With optB88-vdW, we obtain for Pt10PdAu (C2/m) (remark: doubtful: it includes the strain energy of another functional's geometry) a mixing enthalpy with respect to Cmmm Pt₅Pd and Cmmm Pt₅Au of 3.270 meV per atom.